First-principles data

Crystal, Symmetry, Case, Theory, Remark, Formation energy E_f [eV]
La2Ru2Al, "Immm, orthorhombic", "neutral aluminum vacancy (VAl), 35-atom supercell, referenced to the pure elements", GGA-PBEsol, -, 2.62
Sc4AuAg2In, "R-3m, rhombohedral", "neutral gold vacancy (VAu), 32-atom supercell, referenced to the pure elements", GGA-PBEsol, -, 2.70
Ba2Pt6BSb, "R-3m, rhombohedral", "neutral barium vacancy (VBa), 30-atom supercell, referenced to the pure elements", GGA-PBEsol, doubtful: it relaxed to a cell whose proportions differ from the given one's by over 8%, 3.79
Sc3ZrO, Pm-3m, "neutral Zr vacancy, 40-atom cell, from the pure elements", r2SCAN meta-GGA, -, 0.70
Ca2Cu4Zn3Al, "P-4m2, tetragonal", "neutral antisite copper on the zinc sublattice (CuZn) (5-fold site), 30-atom supercell, referenced to the pure elements", r2SCAN meta-GGA, -, 0.41
Ag3Cu2, "R-3m, rhombohedral", "neutral copper vacancy (VCu), 35-site supercell, μ_Ag at the Ag-rich limit", SevenNet-l3i5 (machine-learned potential), -, 1.14
InAlPSb, "P3m1, trigonal", "neutral indium vacancy (VIn), 36-atom supercell, referenced to the pure elements", HSE06 hybrid DFT, doubtful: it includes the strain energy of another functional's geometry, 1.30
Ta2V3Ni, "R-3m, rhombohedral", "neutral antisite tantalum on the nickel sublattice (Ta(Ni)), 24-atom supercell, referenced to the pure elements", HSE06 hybrid DFT, doubtful: it includes the strain energy of another functional's geometry, -0.04
PdSbF6, "Fm-3m, cubic", "neutral antimony vacancy (VSb), 32-atom supercell, referenced to the pure elements", GGA-PBEsol, -, 6.60
Ca3Cu8Ga3, "P-1, triclinic", "neutral antisite gallium on the copper sublattice (GaCu) (next to 3 Ca, 3 Cu and 4 Ga), 28-atom supercell, referenced to the pure elements", HSE06 hybrid DFT, doubtful: it includes the strain energy of another functional's geometry, -0.16
Co3C2Se2O10, C2/m, "neutral Co vacancy (site 2 of 2), 34-atom cell, from the pure elements", TM, doubtful: it includes the strain energy of another functional's geometry, 3.16
MgLa14Bi, "P4/mmm, tetragonal", "neutral lanthanum vacancy (VLa) (site 2 of 5), 32-atom supercell, referenced to the pure elements", r2SCAN meta-GGA, -, 1.38
Mg3IrCu2, "P-3m1, trigonal", "neutral antisite copper on the magnesium sublattice (CuMg) (next to 5 Cu and 3 Ir), 48-atom supercell, referenced to the pure elements", mBEEF, doubtful: it includes the strain energy of another functional's geometry, 0.89
Au2In6Sn, "P-3m1, trigonal", "neutral gold vacancy (VAu), 36-atom supercell, referenced to the pure elements", PET-MAD-S 1.6 (machine-learned potential), -, 1.05
BaSO4, "Pnma, orthorhombic", "neutral oxygen vacancy (VO) (site 2 of 3), 48-atom supercell, referenced to the pure elements", r2SCAN meta-GGA, -, 3.05
BaAgGa6, P4/mmm, "neutral Ag vacancy, 32-atom cell, from the pure elements", SevenNet-0 (machine-learned potential), -, 0.38
TiTaIr2, P4/mmm, "neutral Ir-on-Ti antisite, 32-atom cell, from the pure elements", vdW-DF-cx, doubtful: it includes the strain energy of another functional's geometry, 0.48
Ca2RhIn3, "R-3m, rhombohedral", "neutral antisite calcium on the rhodium sublattice (CaRh), 24-atom supercell, referenced to the pure elements", OFR2, doubtful: it includes the strain energy of another functional's geometry, 0.48
TaW2MoSi8, "C2/m, monoclinic", "neutral carbon at an interstitial site (C(i)), 36-atom supercell, referenced to the pure elements", GGA-PBEsol, -, 3.79
Ag5In3, "P3m1, trigonal", "neutral silver vacancy (VAg) (site 1 of 5), 32-site supercell, μ_Ag at the Ag-rich limit", N12, doubtful: it includes the strain energy of another functional's geometry, 0.84
In2Ga2AsSb3, Amm2, "neutral In-on-As antisite, 32-atom cell, from the pure elements", HSE06 hybrid DFT, doubtful: it includes the strain energy of another functional's geometry, 1.69
TiMo2SiC4, "P3m1, trigonal", "neutral oxygen at an interstitial site (O(i)), 32-atom supercell, referenced to the pure elements", r2SCAN meta-GGA, -, -1.50
In2PAs, "Cm, monoclinic", "neutral antisite arsenic on the phosphorus sublattice (AsP) (site 1 of 2), 32-atom supercell, referenced to the pure elements", r2SCAN+D3(BJ), -, -0.01
WMo3S2Te6, "Cm, monoclinic", "neutral tellurium vacancy (VTe) (site 1 of 6), 24-atom supercell, referenced to the pure elements", r2SCAN+rVV10, -, 2.50
K2LaO6I, "Fm-3m, cubic", "neutral native iodine interstitial (I(i)), 40-atom supercell, referenced to the pure elements", N12, -, 6.04
BaSn4Sb2, "R-3m, rhombohedral", "neutral tin vacancy (VSn) (10-fold site), 28-atom supercell, referenced to the pure elements", HSE06 hybrid DFT, doubtful: it includes the strain energy of another functional's geometry, -0.52
Al4AsSb3, "I-42m, tetragonal", "neutral antimony vacancy (VSb) (site 2 of 3), 32-atom supercell, referenced to the pure elements", r2SCAN+SOC, doubtful: it includes the strain energy of another functional's geometry, 3.90
Pd4Ni5, "I4/mmm, tetragonal", "neutral nickel vacancy (VNi) (next to 8 Ni and 4 Pd), 27-site supercell, μ_Ni at the Ni-rich limit", HSE06 hybrid DFT, doubtful: it includes the strain energy of another functional's geometry, 0.11
Y8Ge3PS4, R-3m, "neutral S vacancy (site 1 of 2), 32-atom cell, from the pure elements", DFT-LDA, doubtful: it includes the strain energy of another functional's geometry, 5.31
Li6NCl3, "P-3m1, trigonal", "neutral antisite chlorine on the nitrogen sublattice (ClN), 40-atom supercell, referenced to the pure elements", MACE-MPA-0 (machine-learned potential), -, -1.19
W3MoS6Se2, "P-6m2, hexagonal", "neutral native sulfur interstitial (S(i)), 36-atom supercell, referenced to the pure elements", r2SCAN meta-GGA, doubtful: it includes the strain energy of another functional's geometry, 1.53
MoIrCo2, "P4/mmm, tetragonal", "neutral antisite cobalt on the molybdenum sublattice (CoMo), 32-atom supercell, referenced to the pure elements", r2SCAN meta-GGA, -, 0.19